Cleavage fracture along a (0001) sheet of H_i defects in Ru [P63/mmc] (hydrogen sheet concentration 7.9/nm², equivalent to 1 in every 2 primitive planar cells, neutral supercell, split at an interlayer distance of 2.13 Å) was studied in r2SCAN+rVV10 on r2SCAN geometries (remark: not checked against measurements), where its rigid ΔW_sep per H atom (doped minus pure crystal) equals -1.01 eV, its σ_max of the rigid traction–separation curve (estimated at the r²SCAN peak position) equals 36.2 GPa and its relative change in cohesive strength vs. the pure crystal (estimated at the r2SCAN peak-stress separation) equals -13.9 %.